DFT results

formula & symmetry & case & functional & remark & N$_p$↑ − N$_p$↓ in the atom's PAW sphere [electrons] \\
\hline
HfO2 & Pca21 & F on O's site next to Sc on Hf's site, charge -1, spin 1/2, on the O site with 3 Hf at a mean 2.10 Å, about C1 symmetry, nucleus: O with 4 Hf at 2.11 to 2.25 Å, 2.25 Å from the atom with the most spin & HSE06 & this charge is never the stable one; the electron may be partly the host's own & 0.025 \\
ordered Hf$_{0.5}$Zr$_{0.5}$O$_2$ & #7 & substitutional Al on the Zr site adjacent to substitutional F on the O site (Al$_\text{Zr}$–F$_\text{O}$), polar orthorhombic phase, Hf and Zr in alternate (001) planes, charge +1, spin 1/2, on the O site with 2 Hf and 1 Zr at a mean 2.11 Å, about C1 symmetry, nucleus: O with 1 Al at 1.89 Å, 1 Hf at 2.30 Å and 1 Zr at 2.60 Å, with the most spin & HSE06 & a lower, rearranged state exists & 0.589 \\
sapphire (Al$_2$O$_3$) & - & substitutional Ca on the Al site adjacent to substitutional Hf on the Al site (Ca$_\text{Al}$–Hf$_\text{Al}$), charge +1, spin 1/2, about C1 symmetry, nucleus: O with 4 Al at 1.84 to 1.98 Å, 2.79 Å from the atom with the most spin & HSE06 & - & 0.020 \\
monoclinic ZrO$_2$ & #14 & substitutional Cl on the O site adjacent to substitutional Mg on the Zr site (Cl$_\text{O}$–Mg$_\text{Zr}$), charge 0, spin 1/2, on the O site with 3 Zr at a mean 2.09 Å, about C1 symmetry, nucleus: O with 3 Zr at 2.05 to 2.13 Å, 2.69 Å from the atom with the most spin & HSE06 & this charge is never the stable one & 0.027 \\